crystal  symmetry  case  functional  remark  result
B$_{3}$N$_{2}$P  Imm2  +3.6% biaxial strain in the (100) plane  SOGGA11  -  atomic volume 8.0 A^3/atom
AlNaI$_{4}$  I$\bar{4}$  on the lattice of CuAlI4  r2SCAN  -  low-frequency dielectric constant 4.7
BiFeLa$_{3}$  R3m  +2% biaxial strain in the (0001) plane  HSE06  -  theoretical bandgap energy 0.00 eV
TlSe-type InGaSe2  I4/mcm  -  r2SCAN  without LO-TO splitting  highest optical phonon frequency at Γ 277 cm-1
ZrTi2NbGe2  P4mm  -  r2SCAN  -  ΔH$_{f}$ -0.68 eV/atom
Zn$_{3}$MgS$_{4}$  P$\bar{4}$m2  -  PBEsol  -  atomic volume 20.0 A^3/atom
InB$_{4}$P$_{2}$Sb$_{3}$  R3m  at 4 GPa  PBEsol  -  density of states N(E) averaged over approximately E$_{F}$ ± 0.2 eV 0.109 states/eV per atom
Ba$_{4}$TeSI$_{2}$  P2/m  -  optB88-vdW  -  density of states N(E) averaged over approximately E$_{F}$ ± 0.2 eV 0.529 states/eV per atom
B$_{4}$AsBi$_{3}$  I$\bar{4}$2m  -  vdW-DF3-opt2  -  atomic volume 18.8 A^3/atom
β1-Ni$_{3}$Si  -  +2% uniaxial strain along [110]  LDA  -  lowest Γ-point phonon frequency excluding acoustic modes (imaginary reported as negative) 199.5 cm-1
Al$_{3}$Ta$_{4}$  P6/mmm  -  PBEsol  -  phonon resistivity ρ$_{ph}$ perpendicular to c at room temperature 66.98 μΩ cm; phonon-limited electrical resistivity ρ$_{c}$ at room temperature 45.75 μΩ cm; λ$_{ep}$ 0.882; electron mean free path at room temperature 2.381 nm
Sn$_{2}$Be$_{2}$PAs$_{3}$  C2  -  r2SCAN  -  electron band mass 0.31 m0
RuSrP  P4/nmm  -  PBEsol  -  ΔH$_{f}$ -0.88 eV/atom
InV$_{3}$  Pm$\bar{3}$n  -  r2SCAN  -  atomic volume 15.1 A^3/atom
Zn$_{3}$S$_{2}$Te  I$\bar{4}$m2  -  PBEsol  -  bulk elastic modulus 67 GPa
LaCa$_{2}$C$_{2}$  R$\bar{3}$m  on the lattice of Ca2LaN2  HSE12  -  theoretical bandgap energy 0.00 eV